Simulation summary

Q: What does r2SCAN, intrinsic part, bands filled at 300 K give for Au2ZnAl (P4mm)?
A: The σ$_{SH}$ (r2SCAN, spin ∥ spin current) is 135 ħ/e S/cm and the spin Hall conductivity σ$_{SH}$ from the r2SCAN meta-GGA is 67 ħ/e S/cm.

Task: estimate the r2SCAN, intrinsic part, bands filled at 300 K result for Hf4BN3 (Pm-3m).
Answer: σ$_{SH}$ (r2SCAN, spin ∥ spin current) 0 ħ/e S/cm and spin Hall conductivity σ$_{SH}$ from the r2SCAN meta-GGA -412 ħ/e S/cm

Q: What does r2SCAN, intrinsic part, bands filled at 300 K give for Sc$_{2}$C (discandium carbide) (P$\bar{3}$m1, No. 164) (remark: without its moments)?
A: The σ$_{SH}$ (r2SCAN, spin ∥ spin current) is 15 ħ/e S/cm and the spin Hall conductivity σ$_{SH}$ from the r2SCAN meta-GGA is -15 ħ/e S/cm.

Q: What does r2SCAN, intrinsic part, bands filled at 300 K give for rutile NbO2 (P42/mnm)?
A: The σ$_{SH}$ (r2SCAN, spin ∥ spin current) is 21 ħ/e S/cm and the spin Hall conductivity σ$_{SH}$ from the r2SCAN meta-GGA is -22 ħ/e S/cm.

Q: What does r2SCAN, intrinsic part, bands filled at 300 K give for Hf6NiGa2 (P-62m)?
A: The σ$_{SH}$ (r2SCAN, spin ∥ spin current) is 9 ħ/e S/cm and the spin Hall conductivity σ$_{SH}$ from the r2SCAN meta-GGA is -135 ħ/e S/cm.

Q: What does r2SCAN, intrinsic part, bands filled at 300 K give for Nb2SnC MAX phase (P63/mmc)?
A: The σ$_{SH}$ (r2SCAN, spin ∥ spin current) is 39 ħ/e S/cm and the spin Hall conductivity σ$_{SH}$ from the r2SCAN meta-GGA is -138 ħ/e S/cm.

Task: estimate the r2SCAN, intrinsic part, bands filled at 300 K result for Ti$_{2}$Ge (P$\bar{6}$2m, No. 189).
Answer: σ$_{SH}$ (r2SCAN, spin ∥ spin current) 1 ħ/e S/cm and spin Hall conductivity σ$_{SH}$ from the r2SCAN meta-GGA -31 ħ/e S/cm

Task: estimate the r2SCAN, intrinsic part, bands filled at 300 K result for Tl$_{5}$Pd$_{3}$Sr$_{2}$ (Cmc2$_{1}$, No. 36).
Answer: σ$_{SH}$ (r2SCAN, spin ∥ spin current) 303 ħ/e S/cm and spin Hall conductivity σ$_{SH}$ from the r2SCAN meta-GGA 202 ħ/e S/cm

Task: estimate the r2SCAN, intrinsic part, bands filled at 300 K result for Hf2Zr3N4 (P-3m1).
Answer: σ$_{SH}$ (r2SCAN, spin ∥ spin current) 101 ħ/e S/cm and spin Hall conductivity σ$_{SH}$ from the r2SCAN meta-GGA -206 ħ/e S/cm

Q: What does r2SCAN, intrinsic part, bands filled at 300 K give for Zn$_{3}$Ca$_{5}$ (I4/mcm, No. 140) (remark: without its moments)?
A: The σ$_{SH}$ (r2SCAN, spin ∥ spin current) is 38 ħ/e S/cm and the spin Hall conductivity σ$_{SH}$ from the r2SCAN meta-GGA is 90 ħ/e S/cm.

Q: What does r2SCAN, intrinsic part, bands filled at 300 K give for Zn$_{4}$Ir$_{2}$La (P4$_{2}$/mnm, No. 136) (remark: two meshes differ by 51)?
A: The σ$_{SH}$ (r2SCAN, spin ∥ spin current) is 0 ħ/e S/cm.

Task: estimate the r2SCAN, intrinsic part, bands filled at 300 K result for Ta$_{3}$C$_{2}$ (P$\bar{3}$m1, No. 164).
Answer: σ$_{SH}$ (r2SCAN, spin ∥ spin current) 36 ħ/e S/cm and spin Hall conductivity σ$_{SH}$ from the r2SCAN meta-GGA -652 ħ/e S/cm